compound; symmetry; system; method; largest eigenvalue of κ_lat (r2SCAN, phonon BTE, T = 300 K) [W/(m K)]; direction-averaged phonon thermal conductivity of the isotopically pure crystal at 300 K from the Boltzmann transport equation with r2SCAN [W/(m K)]; 4-phonon to total scattering rate ratio for heat-carrying modes (phonon BTE, r2SCAN, 300 K) [%]; thermal-conductivity-weighted median phonon mean free path at 300 K from r2SCAN BTE calculations [nm]; a-axis lattice thermal conductivity at 300 K (r2SCAN, phonon BTE) [W/(m K)]; BTE-calculated b-direction phonon thermal conductivity κ_ph at 300 K in r2SCAN [W/(m K)]; observed
CdTe; -; temperature: 300; r2SCAN+rVV10; 5.60; 5.74; 35.0; 165.0; 5.60; 5.60; thermal conductivity = 6.28 W/(m K)
Be₃N₄W; Pmn2₁; temperature: 300; r²SCAN; 32.35; 31.06; 3.0; 127.4; 32.35; 27.08; -
LiPN2; I-42d; temperature: 300; r²SCAN; 47.15; 46.48; 4.0; 70.8; 43.21; 43.21; -